Calculated properties

C15 ZrMo2 (Fd-3m), at 5 GPa | vdW-DF-C09 | density of states within about 0.2 eV of the Fermi energy 0.539 states/eV per atom
TiVSi2 (P4/mmm) | PBEsol+SOC | density of states within about 0.2 eV of the Fermi energy 0.750 states/eV per atom | average electron speed at the Fermi level 2.811 10⁵ m/s
fcc Cu, at 4.5 GPa | DFT-r2SCAN | density of states within about 0.2 eV of the Fermi energy 0.282 states/eV per atom | average electron speed at the Fermi level 11.47 10⁵ m/s | isotropically averaged Drude plasma energy 9.360 eV | bulk resistivity × MFP, directional mean 6.473 10⁻¹⁶ Ω m² [measured: Cu (Fm-3m) at ambient pressure: plasma energy 9.3 eV (bulk, Drude parameter)]
Pb (Fm-3m), at 2 GPa | r²SCAN+rVV10 | density of states within about 0.2 eV of the Fermi energy 0.459 states/eV per atom | average electron speed at the Fermi level 15.39 10⁵ m/s
Sr2N (R-3m), on the lattice of Ca2N | PBEsol+D3(BJ) | density of states within about 0.2 eV of the Fermi energy 0.347 states/eV per atom | average electron speed at the Fermi level 4.276 10⁵ m/s
cubic In2 Zn1 (Fm-3m, no. 225), on the lattice of AuIn2 | DFT-PBEsol | density of states within about 0.2 eV of the Fermi energy 0.353 states/eV per atom | isotropically averaged Drude plasma energy 8.474 eV | bulk resistivity × MFP, directional mean 9.160 10⁻¹⁶ Ω m²
δ′-LiAl3 (Pm-3m) | DFT (LDA) | density of states within about 0.2 eV of the Fermi energy 0.319 states/eV per atom | average electron speed at the Fermi level 11.63 10⁵ m/s
tetragonal Al1 Ru2 Ti1 (P4/mmm, no. 123) | DFT-PBE | density of states within about 0.2 eV of the Fermi energy 0.625 states/eV per atom | average electron speed at the Fermi level 4.104 10⁵ m/s